Calculated properties

| compound | space group | case | theory | remark | result |
|---|---|---|---|---|---|
| amorphous InGaZnO₄ capped with amorphous Al₂O₃ | - | O vacancy with added F (charge +1; 0.9 Å into the amorphous Al2O3 from the interface; nearest its centre are F at 0.0 Å, Al at 1.8 Å and Ga at 1.9 Å) in a stack | PBEsol on HSE06 geometries | atoms' shifts narrowly missed their lab check; one small model of the interface; includes a wider rearrangement of the stack; atoms move off their sites | O 1s ΔBE due to the defect (initial state, single atom, r = 3.0 Å from the defect centre) 0.30 eV; O 1s ΔBE due to the defect (initial state, single atom, r = 3.1 Å from the defect centre) 0.63 eV; O 1s ΔBE due to the defect (initial state, single atom, r = 3.2 Å from the defect centre) 0.31 eV; Al 2p ΔBE due to the defect (initial state, single atom, r = 3.3 Å from the defect centre) 1.05 eV; O 1s ΔBE due to the defect (initial state, single atom, r = 3.4 Å from the defect centre) 0.57 eV; Zn 2p ΔBE due to the defect (initial state, single atom, r = 3.5 Å from the defect centre) -0.06 eV |
| anatase TiO₂:Y,Sb (1 Y and 1 Sb at Ti sites, 16-formula-unit cell) | - | most favorable arrangement found, C2 symmetry, no external stress | PBEsol | not checked against measurements | theoretical band-gap energy 2.19 eV |
| bare Al(111) substrate | - | ordered monolayer of the alcohol C12H26O (R-OH → RO* + ½ H2, R = dodecyl), 4.15 molecules per square nanometre, with 2 in the computational cell | r²SCAN+rVV10 on rev-vdW-DF2 geometries | this kind of calculation missed its lab check; such changes were mostly too negative; a thicker slab binds a little more weakly | coating-induced work function change -0.88 eV |
| a single Bi adatom at a B step (with a triangular microfacet) of Hf(0001) | - | - | RPBE | the same calculation in r2SCAN+rVV10 missed its lab check on metal adatoms; the program warned about an electronic state | atomic adsorption energy at the ascending step edge, relative to the free atom (negative if bound) -4.003 eV |
| bare Co(0001) | - | Si atom (in C3H9Si; bonded to 3 C, and to 3 Co of the surface) of the adsorbed product of the step SiHMe3 → SiMe3* + H*, coverage 1.19 per nm² | r²SCAN+rVV10 | the product may have lower forms | length of the Si–C bond 1.90 Å; shortest Si(adsorbate)–Co(surface) bond length 2.56 Å; Si-Co bond length to surface (max) 2.59 Å; perpendicular height above the outermost heavy atom of the adsorbate-free substrate 2.2 Å |
| bare W(110) | - | adsorbed product of the step Co(C5H5)(CO)* → Co(C5H5)* + CO* (earlier: CoCp(CO)2 dissociates at its bond to CO), coverage 0.88 per nm² | r²SCAN on r²SCAN+rVV10 geometries | the product may have lower forms | work function after adsorption 4.59 eV |
| amorphous InGaZnO₄ with a low mass density of 5.24 g cm⁻³ | - | In atom (bonded to 5 O; 3.89 Å from the defect) at an O vacancy (charge +2; the missing O was bonded to 1 In and 2 Ga; nearest metals Ga at 2.0 Å, In at 2.6 Å, Zn at 2.8 Å, Ga at 2.8 Å and Ga at 3.2 Å) | LAK on r²SCAN geometries | such values missed their lab check, which had only other elements; a learned potential made the glass; includes a lasting rearrangement of the glass | ¹¹⁵In quadrupolar coupling constant C_Q 236 MHz |
| gaseous MnO3 | - | name: manganese trioxide | binary-encounter-Bethe (BEB) theory on G0W0 levels//ωB97X-D3(BJ) | not checked against measurements | total electron-impact ionization cross section Q_ion(15 eV) 0.410 Å²; total electron-impact ionization cross section Q_ion(20 eV) 1.84 Å²; total electron-impact ionization cross section Q_ion(30 eV) 4.04 Å²; total electron-impact ionization cross section Q_ion(50 eV) 6.35 Å²; total electron-impact ionization cross section Q_ion(70 eV) 7.22 Å²; total electron-impact ionization cross section Q_ion(100 eV) 7.59 Å² |
| bare monoclinic HfO2(-111) | - | band of the symmetric C-H stretch of CH3 bonded to Si (the lower in wavenumber of 2 such; one mode per cell) at the reacting site after the step SiMe3Cl → SiMe3* + Cl*, 1.3 nm² cell | r²SCAN+rVV10 | not checked against measurements; the product may have lower forms | out-of-plane IR intensity per cell 2.4 km/mol |
| gas-phase reaction Si(CH₃)₂(OH)₂ + H₂O → Si(CH₃)(OH)₃ + CH₄ | - | - | transition-state theory with Eckart tunneling on CCSD(T)//ωB97X-D3(BJ) | the same calculation in ωB97M-V missed its lab check on rates | log10(k∞/cm³ molecule⁻¹ s⁻¹) at 100 °C -38.9; log10(k∞/cm³ molecule⁻¹ s⁻¹) at 200 °C -33.9; log10(k∞/cm³ molecule⁻¹ s⁻¹) at 300 °C -30.5; log10(k∞/cm³ molecule⁻¹ s⁻¹) at 400 °C -28.1 |
| an extra Sc atom in organosilicate glass (SiCOH) with one methyl group to three Si | - | charge 0, mean over cells' lowest sites | HSE06 on r²SCAN geometries | not checked against measurements; the glass is a bond-switching model | solution energy relative to an isolated Sc atom -2.45 eV |
| bare GaN(10-10) | - | band of the antisymmetric C-H stretch of CH3 bonded to Si (the 3rd highest in wavenumber of 3 such; 2 modes per cell) at the reacting site after the step SiMe3(NMe2) → SiMe3* + NMe2*, lateral cell size 1.0 nm² | PBEsol | not checked against measurements; the product may have lower forms; rough, from few k-points | IR intensity per cell summed over both in-plane directions 17 km/mol |
| trigonal Nb₂N | P-31m | vacancy-assisted In migration, substitutional on the Nb site, paired with V_Nb | RPBE on r²SCAN geometries | not checked against measurements; activation energies built on it missed their lab check | in-plane migration barrier, (001) plane 3.19 eV; upper limit on the migration energy for diffusion in all three dimensions 3.61 eV; E_saddle,max (solute hops) − E_min (solute–vacancy pair) 0.84 eV |
| Si dangling bond (backed by three N) after S addition, near the SiO₂/Si₃N₄ interface | - | 6.8 Å deep in a-Si₃N₄, measured from interface 1 | TASK | one site in one model; a metastable level in HSE06; the glass itself may hold the carrier; a lower structure may be missing; the passivant also bonds to other atoms; the passivant doesn't stay bonded at the defect; the defect moves or rebonds away from this site; its rebonding leaves an atom further out short of a bond; the same calculation in HSE06 missed its lab check | defect level (+3/+2) above EV of a-Si₃N₄ 0.00 eV |
| gaseous hfac | - | name: the neutral radical of the hexafluoroacetylacetonato ligand | binary-encounter-Bethe (BEB) theory on G0W0 levels//ωB97X-D3(BJ) | not checked against measurements | total electron-impact ionization cross section Q_ion(12 eV) 0.0351 Å²; total electron-impact ionization cross section Q_ion(15 eV) 0.462 Å²; total electron-impact ionization cross section Q_ion(20 eV) 2.46 Å²; total electron-impact ionization cross section Q_ion(30 eV) 7.64 Å²; total electron-impact ionization cross section Q_ion(50 eV) 13.7 Å²; total electron-impact ionization cross section Q_ion(70 eV) 16.2 Å² |
| Al(C2H5)2Cl adsorbed on Al/Rh-terminated RhAl(110) | - | - | detailed balance with unit sticking on rev-vdW-DF2 | this method missed its lab check on binding energies | log10(kd/s⁻¹) for desorption at 200 °C -0.1 |
| hexagonal WC | P-6m2 | WC-type, (0001)[1-100] shear under a constant hydrostatic pressure of 8 GPa, other stress components relaxed, stress and strain relative to the hydrostatic state | r2SCAN | - | ΔH_strain at 1.4% shear strain 2.1 meV atom⁻¹; ΔH_strain at 3.5% shear strain 13.1 meV atom⁻¹; ΔH_strain at 7% shear strain 51.6 meV atom⁻¹; ΔH_strain at 10.5% shear strain 113.2 meV atom⁻¹; ΔH_strain at 12.2% shear strain 150.9 meV atom⁻¹; ΔH_strain at 14% shear strain 192.3 meV atom⁻¹ |
| aqueous complexation reaction [Bi(C₂H₃N₃)(H₂O)₇]3+ + C₂H₃N₃ = [Bi(C₂H₃N₃)₂(H₂O)₆]3+ + H₂O | - | ligand, in any protonation state: 1,2,4-triazole | r²SCAN-D4/SMD//B3LYP-D4 with 12 explicit outer waters | the same calculation in ωB97M-V/SMD missed its lab check; the method's mean absolute error on like measurements is 2.9 log units | common logarithm of the equilibrium binding constant at 25 °C 1.1 |
| non-crystalline In-Ga oxide of metal composition In:Ga = 1:2 | - | O atom (bonded to 2 In and 1 Ga; to 2 In and 2 Ga without the defect; 3.10 Å from the defect) at interstitial H (charge +1; as a hydroxyl; nearest metals Ga at 2.2 Å, Ga at 2.4 Å, Ga at 2.5 Å, In at 2.9 Å and Ga at 3.3 Å) | r2SCAN | not checked against measurements; a learned potential made the glass; without the cell's charged background, about 0.2 eV higher per unit of positive charge; with the core hole its sign may differ | ΔEB(O 1s, initial state) with respect to the pristine-film O average 0.09 eV; change in the atom's initial-state O 1s binding energy on introducing the defect -0.55 eV |
| CdTe | - | As on the Te site paired with Cl on the Te site, Cs-symmetric defect, net charge 0 | r2SCAN | the structure may be metastable in r2SCAN | Cl–Cd separation averaged over 3 neighbours of the defect's chlorine atom (64-site supercell, single-k-point sampling) 2.787 Å; net μ_spin 0 Bohr magnetons |
| gaseous Y(NH2)(OiPr)2 | - | name: amidodiisopropoxoyttrium | ωB97X-D3(BJ) | - | R_Y–N 2.163 Å; Y–O distance (center to ligand) 2.036 Å; θ_N-Y-O 118 deg; bond angle ∠(O–Y–O) 125 deg |
| BaF2(111) | - | reaction BaI* + F* + HI(g) → BaI2* + HF(g) at a top Ba atom (originally bonded to 7 F), 1.48 nm² cell | rev-vdW-DF2//r²SCAN+rVV10 | not checked against measurements; a state may be metastable | reaction energy of the ligand's uptake -0.06 eV |
| ZnS | F-43m | O on S's site at the S core of the 30° Shockley partial, Burgers vector 1/6⟨112⟩, line along ⟨110⟩, glide plane (111), core structure: glide set, unreconstructed, one defect per 15.2 Å of line | r2SCAN | this method missed its lab check in Si | binding energy to the dislocation (positive = attractive) at a Fermi level 0.99 eV above the VBM 0.73 eV; binding energy to the dislocation (positive = attractive) at a Fermi level 2.47 eV above the VBM 0.73 eV |
| rhombohedral Bi₂Te₃ | - | interstitial W | r²SCAN+rVV10 | - | minimum W–Te interatomic distance in charge state +3 2.83 Å; minimum W–Te interatomic distance in charge state +2 2.74 Å; minimum W–Te interatomic distance in charge state 0 2.46 Å |